Computed values

Compound, System, Method, Remark, Transition level above valence band of Si0.25Ge0.75 (0/-1) [eV]
near-interface Ge dangling bond with two Si and one Ge back-bonds at SiO2 on strain-relaxed Si0.25Ge0.75(001), 0.9 Å into the Si0.25Ge0.75 from interface 1, hybrid DFT (HSE06), one site in one model; this method failed its lab check on Si and SiC, 0.22